Simulation summary

reconstructed bare m-HfO$_2$ (001) doped with S on O sites (8.5 nm⁻²), recoil ejection of HfS from the surface, E$_{kick}$ = 15.58 eV away from the surface along its normal, on HfS as a whole incl. bridging ligands, single run, 2 Hf-O, 3 Hf-S and 1 S-Hf anchoring bonds, Hf 1.38 Å below the topmost atom, 1.06 nm² cell, 0 K; r²SCAN molecular dynamics; off-normal angle of the HfS$_2$ trajectory as it gets clear of the surface 39 °; lateral center-of-mass kinetic energy of HfS$_2$ upon detachment from the surface 0.65 eV; internal kinetic energy E$_{kin}$,int of HfS$_2$ on clearing the surface 0.56 eV; kinetic energy of the substrate when the HfS$_2$ group clears the surface 2.67 eV; maximum slab-atom displacement d$_{max}$ as the HfS$_2$ clears the surface 0.95 Å